(001)-oriented polar orthorhombic ZrO₂ (space group Pca2_1) between short-circuited nitrogen-terminated WN(0001) electrodes, sharp-interface monodomain model, 8 cation planes, WN (NiAs prototype) strained to the film's in-plane cell, cubic fluorite reference for P
functional: TASK on r²SCAN+rVV10 geometries
remark: not checked against measurements; the electrode is strained by up to 6.8%; an electrode reconstructed
out-of-plane electric field in the film (negative when opposite to the polarization): 12.9 MV/cm

gas-phase formation of Ir(SiCl₃)(CO)₃ and SiCl₄ from IrCl(CO)₃ and Si₂Cl₆ by silylation
functional: r²SCAN-D4//ωB97X-D3(BJ)
remark: not checked against measurements
enthalpy of reaction at 298 K: -67.4 kJ mol⁻¹

AlH2(EtCp) adsorbed on Al-terminated NiAl(100)
functional: detailed balance with unit sticking on optB88-vdW//rev-vdW-DF2
remark: the same calculation in rev-vdW-DF2 missed its lab check on binding energies; an adsorbate's ring lies on the surface, and has nearly left its metal
desorption rate constant at 200 °C, log10(k/s⁻¹): -17.0
desorption rate constant at 300 °C, log10(k/s⁻¹): -10.4
desorption rate constant at 400 °C, log10(k/s⁻¹): -5.8

Si(100)-(2×1), with one H on each dimer atom, reaction Si-H* + Al(OMe)3 → Si-Al(OMe)2* + MeOH (ligand exchange on a hydrogen-ended surface), 1.18 nm² cell
functional: transition-state theory on r²SCAN+rVV10
remark: not checked against measurements; the products lie above the transition state
log_10 k(100 °C) for barrier crossing by the adsorbed reactant (k in s⁻¹): 1.6
log_10 k(200 °C) for barrier crossing by the adsorbed reactant (k in s⁻¹): 4.0
log_10 k(300 °C) for barrier crossing by the adsorbed reactant (k in s⁻¹): 5.6
log_10 k(400 °C) for barrier crossing by the adsorbed reactant (k in s⁻¹): 6.7

interstitial nitrogen just below the Co/Si-terminated (100) surface of CoSi, N adlayer at 5.1 at./nm² (4 at./cell), most weakly held atom buried at its energetically preferred site 2.15–4.3 Å down, rest of the layer still on the surface
functional: rev-vdW-DF2
remark: this method missed its lab check on pure metals; reference state: metastable, as a structure with two adatoms bonded lies lower
energy with respect to surface-adsorbed N: 1.90 eV

m-hafnia, Nb_Hf-Si_Hf, M_tot = 1 μ_B at q = 0, M_tot = 2 μ_B at q = -1, metastable state at q = 0
functional: HISS + one-dimensional multiphonon theory with HSE06 coupling
remark: such values missed their lab check badly, and real capture can be far faster
direct non-radiative multiphonon capture cross-section for electrons at 300 K, defect initially in charge state 0: 9.9e-17 cm²

amorphous indium gallium zinc oxide with an atomic ratio of In:Ga:Zn = 10:1:1, O atom (neighbours In at 2.16 Å (which has 5 O), In at 2.18 Å (5 O), Zn at 2.22 Å (5 O), In at 2.29 Å (6 O); 2.15 Å from the defect) at an O vacancy (charge +2; the missing O was bonded to 2 In and 1 Zn; nearest metals Zn at 1.7 Å, In at 2.5 Å, In at 2.6 Å, In at 3.4 Å and In at 3.5 Å)
functional: r²SCAN with a full core hole
remark: such values missed their lab check; a learned potential made the glass
O K-edge XAS onset shift vs. the same atom in the defect-free structure: 0.04 eV
centre-of-gravity shift of the O K-edge absorption spectrum with respect to the same atom in the defect-free cell: -0.09 eV

Al(C₂H₅)₃* → Al(C₂H₅)₂* + C₂H₅* on CH₂CHCH₂-precovered (3.0 nm⁻²) Al/Rh-terminated RhAl(110), A = 1.01 nm²
functional: harmonic transition-state theory on rev-vdW-DF2
remark: this method missed its lab check on clean surfaces' barriers; it may split as it lands; the barrier may be too high, as the path starts above the reactants' lowest state; no saddle was found on the path; may be too fast, as any rise to the separated fragments isn't counted
log10 of the forward rate coefficient in s⁻¹ at 200 °C: 7.7
log10 of the forward rate coefficient in s⁻¹ at 300 °C: 8.5
log10 of the forward rate coefficient in s⁻¹ at 400 °C: 9.1

reactant complex of the gas-phase reaction Ru(C2H5)Cp(CO)2 + Si(OH)(OSiH3)3 → Ru(C2H5)(OH)(CO)2 + Si(OSiH3)3(cyclo[CHCHCHCHCH]), singlet; second reactant: a molecular model of a lone silanol; surface modeled: silica
functional: ωB97X-D3(BJ)
separation of the silicon and carbon atoms between which the reaction forms a bond: 4.08 Å
MBO(Si–C) for the bond formed during the reaction: 0.00

a-Ga-Zn-O (cation ratio Ga:Zn = 1:5), Zn atom (bonded to 4 O; 3.92 Å from the defect) at interstitial H (charge -1; as a hydroxyl; nearest metals Ga at 2.4 Å, Zn at 2.4 Å, Zn at 2.8 Å, Zn at 3.0 Å and Zn at 3.1 Å)
functional: LAK on r²SCAN geometries
remark: such values missed their lab check; a learned potential made the glass; metals trap two of the electrons, and in HSE06 such forms are almost never as stable as charge +1; includes a lasting rearrangement of the glass; the sign means little, as η is near 1
⁶⁷Zn quadrupole coupling constant (C_Q): 17.4 MHz

wz-ZnO:Na,Al with 4.17% Na and 4.17% Al as percentages of all cation sites, stress-free, single Zn₄₄Na₂Al₂O₄₈ special quasirandom structure, collective polarization reversal through the hexagonal-BN-like intermediate
functional: r²SCAN+rVV10
mean anion travel with respect to the cation sublattice: 1.249 Å
effective anion charge averaged over the switching path: -2.00 e

CH₃CH(CH₃)OH* → CH₃CH(CH₂)OH* + H* on Mo(110) precovered with 1.7 C₆H₆/nm², A = 1.75 nm²
functional: rev-vdW-DF2
C-H separation at the saddle point for the dissociating bond: 1.53 Å
abs(ν_imag) at the TS, rigid slab: 1093 1/cm
net Bader charge of the adsorbate at the transition state: -0.46 e
zero-point vibrational energy correction to the forward reaction barrier: -0.19 eV

NiSi in Pnma, randomly placed Mo atoms on Ni sites, 12.0 per 100 lattice sites, or 24% of the Ni sites, atoms at rest, averaged over directions
functional: PBEsol + Kubo-Greenwood
remark: a cell changed shape, which a film might not allow
residual electrical resistivity: 208 uOhm cm
residual electrical resistivity normalized by defect concentration: 17 μΩ cm per % of sites

the gas-phase protolysis Rh(EtCp)(CO)2 + HBr → RhBr(CO)2 + EtCpH, EtCpH: 1-ethylcyclopentadiene
functional: transition-state theory with Eckart tunneling on PW6B95-D3(BJ)//ωB97X-D3(BJ)
remark: the same calculation in ωB97M-V missed its lab check on rates
log₁₀ of the second-order rate constant (cm³ molecule⁻¹ s⁻¹) in the infinite-pressure limit at 100 °C: -24.6
log₁₀ of the second-order rate constant (cm³ molecule⁻¹ s⁻¹) in the infinite-pressure limit at 200 °C: -22.3
log₁₀ of the second-order rate constant (cm³ molecule⁻¹ s⁻¹) in the infinite-pressure limit at 300 °C: -20.8
log₁₀ of the second-order rate constant (cm³ molecule⁻¹ s⁻¹) in the infinite-pressure limit at 400 °C: -19.7

fluorinated wurtzite ZnO(10-10), with 11.9 F per nm², etch step *ZnF + HF(g) → *ZnF-F + H (on 1 O), where F is shared with Zn and Zn (HF splitting its H-F bond), at a site with one Zn that starts bonded to O at 1.88, O at 1.93, O at 1.99 and F at 2.05 Å, 1.34 nm² cell
functional: r²SCAN+rVV10
remark: the surface is metastable, as it has a lower form
slab valence band maximum (VBM) including surface states, relative to vacuum, before reaction: -7.96 eV
slab LUMO energy vs. vacuum before the reaction step: -6.21 eV
dipole change Δμ per cell along the outward surface normal (adsorbed-product state minus starting surface): 0.31 e Å

a shorted capacitor of wurtzite Ga0.67Sc0.33N (0001) between Ta(110) electrodes, 8 cation planes thick, ordered alloy with zigzag chains of the rarer cation, bcc Ta strained to fit the film, single domain
functional: r²SCAN+rVV10
remark: not checked against measurements; the electrode is strained by up to 6.4%; an interface reacted; rough, as the potential in the film isn't linear
out-of-plane electric field in the film (negative when opposite to the polarization): -0.6 MV/cm

amorphous-phase GeSe, reaction Ge-Ge + NH3 → Ge-NH2 + H-Ge of one molecule with one Ge-Ge bond, averaged over 3 representative bonds
functional: rev-vdW-DF2 on r²SCAN+rVV10 geometries
remark: the same calculation in r2SCAN+rVV10 missed its lab check on reaction energies; a learned potential made the glass; many such bonds gave no path; at some sites the attacked bond doesn't fully break; at some sites it includes a lasting rearrangement of the glass
ΔE_rxn (vs. free molecule + empty glass, negative = favourable): 1.83 eV

monoclinic ZrO2 in P21/c, Nb on Zr's site next to interstitial F, charge -1, spin 1/2, about C1 symmetry, nucleus: Zr with 7 O at 2.05 to 2.30 Å, 3.38 Å from the atom with the most spin
functional: PBEsol on HSE06 geometries
net unpaired spin inside the atomic Voronoi polyhedron: 0.008 electrons

carbon on the oxygen site with added fluorine near the interface of a-Al₂O₃ on a-InGaZnO₄, 6.3 Å from interface 2 on the amorphous InGaZnO₄ side
functional: HISS
remark: one site in one model; includes a wider rearrangement of the stack; a lower state of another sort isn't counted; an unsure charge correction; its depth differs with its charge; not checked against measurements
energy required to remove the F atom to a free atom, with the Fermi level at the VBM of amorphous InGaZnO₄: 0.53 eV
detachment energy of fluorine as a free atom when the Fermi level lies at midgap of amorphous InGaZnO₄: 2.30 eV
energy released on binding a free F atom, with the Fermi level at the conduction-band minimum of amorphous InGaZnO₄: 5.64 eV

Sn at the (10-13)[1-210] symmetric tilt grain boundary in hcp Ru, substituting for Ru, 4.5 solute atoms per nm²
functional: DFT (r2SCAN)
minimum Sn-Sn internuclear distance: 2.70 Å
minimum Sn-Ru distance: 2.80 Å
Bader charge on the tin solute: 0.45 e
expansion normal to the boundary relative to the clean boundary: 0.16 Å

a-In-Ga-O (cation ratio In:Ga = 1:5), O atom (bonded to 3 Ga; 2.74 Å from the defect) at interstitial H (charge -1; as a hydroxyl; nearest metals Ga at 2.2 Å, In at 2.6 Å, Ga at 2.8 Å, Ga at 2.8 Å and Ga at 3.1 Å)
functional: DFT (r2SCAN)
remark: not checked against measurements; a learned potential made the glass; metals trap two of the electrons, and in HSE06 such forms are almost never as stable as charge +1; includes a lasting rearrangement of the glass; without the cell's charged background, about 0.2 eV higher per unit of positive charge; with the core hole its sign may differ
initial-state ΔBE(O 1s) vs. the O mean in the defect-free film: -0.08 eV
initial-state O 1s core-level binding energy shift relative to the same atom in the defect-free structure: 0.05 eV

zinc-blende AlP in F-43m, Au on Al's site
functional: DFT (r2SCAN)
net atomic charge of Au from Bader analysis, defect charge state -1: -0.20 e
net atomic charge of Au from Bader analysis, defect charge state -2: -0.26 e

MoF₅→NH₃→H₂ thermal ALD of Mo₂N on Mo/N-terminated β-Mo₂N (001), doses: 10 Pa for 2 s then 100 Pa for 10 s then 100 Pa for 10 s, with 5 s purges
functional: a mean-field microkinetic model on RPBE//rev-vdW-DF2 (worse than guessing on published processes)
remark: this model missed its lab check; the model lacks some of a nitride's states, so a lack of growth may be false; growth from the precursor alone may be false; saturation is unsure, as dense layers rebuild the surface; no growth of Mo2N; that may be false, as this functional puts deposition too far uphill
net Mo atom uptake per ALD cycle at 100 °C: 0.00 atoms/nm²
net N atom uptake per ALD cycle at 100 °C: 0.00 atoms/nm²
net Mo atom uptake per ALD cycle at 200 °C: 0.00 atoms/nm²
net N atom uptake per ALD cycle at 200 °C: 0.00 atoms/nm²

clean (111) surface of rhodium, band of the symmetric Ti-Cl stretch of Cl bonded to Rh and Ti (one mode per cell) at the reacting site before the step TiCl3* → TiCl2* + Cl* (earlier: TiCl4 dissociates at its bond to Cl), simulation cell of 1.0 nm²
functional: r²SCAN+rVV10
remark: such values missed their lab check in r2SCAN+rVV10
harmonic wavenumber: 323 1/cm